CeTe2S (No. 63)
functional: r2SCAN+rVV10
EFG V_zz (S): -3.55 ×10²¹ V/m²
EFG asymmetry (S): 0.00
size of the S NMR quadrupolar coupling C_Q: 5.96 MHz
highest nuclear quadrupole resonance frequency of sulfur: 2.98 MHz

LaAgTiO4 (No. 129)
functional: r²SCAN
density-of-states mass of conduction electrons: 0.80 m_0
effective conduction band density of states (300 K): 1.8e+19 cm^-3
splitting between the lowest and second-lowest conduction bands: 0.67 eV
hole mass: 1.5 m_0
hole DOS effective mass: 5.4 m_0
N_v at 300 K: 3.2e+20 cm^-3

Co4ZnGe2 (No. 166)
functional: r²SCAN
4p orbital population per Ge atom (occupied states): 3.2
occupied Ge 4p band centre relative to E_F: -4.23 eV

Li6SeO6 (R-3)
functional: r2SCAN shifted to the HSE06 gap
direct absorption edge (α = 1 μm⁻¹): 4.90 eV
theoretical blueshift of the absorption onset from the bandgap: 0.51 eV
direct absorption edge (α = 10 μm⁻¹): 5.26 eV
direct contribution to the absorption coefficient at 589 nm: 0.00 per μm
ideal solar cell efficiency η (thickness L = 0.5 μm, direct absorption): 0.0 %